{"formula": "Y4Ti2Nb2O15", "sg": "Imm2", "xc": "DFT-r2SCAN", "energy separation between the two highest valence bands [eV]": 0.05}
{"formula": "C14H11N3S2", "sg": "P-1", "xc": "r2SCAN+rVV10", "energy separation between the two highest valence bands [eV]": 0.04}
{"formula": "Na3ScBr6", "sg": "P-31c", "xc": "r2SCAN+rVV10", "energy separation between the two highest valence bands [eV]": 0.00}
{"formula": "AgZr2F11", "sg": "Ibam", "xc": "DFT-r2SCAN", "energy separation between the two highest valence bands [eV]": 0.00}
{"formula": "SiSe2", "sg": "P-4m2", "xc": "r2SCAN+rVV10", "energy separation between the two highest valence bands [eV]": 1.61}
{"formula": "Mg2InSbO6", "sg": "R3", "xc": "DFT-r2SCAN", "energy separation between the two highest valence bands [eV]": 0.02}
{"formula": "ZnGa2Se3S", "sg": "P1", "xc": "DFT-r2SCAN", "energy separation between the two highest valence bands [eV]": 0.01}
{"formula": "SrBO2(OH)", "sg": "P2_1/c", "xc": "DFT-r2SCAN", "energy separation between the two highest valence bands [eV]": 0.00}